rutile GeO2 (P42/mnm), Y on Ge's site, in its lowest form at each charge / DD-r2SCAN (remark: not checked against measurements) / charge-state transition level (+/0) referenced to the VBM: 0.76 eV / shift per unit pressure of the (+1/0) defect level measured from the valence band edge, E_T − E_V: -5 meV/GPa / pressure coefficient of E_C − ε(+1/0): 58 meV/GPa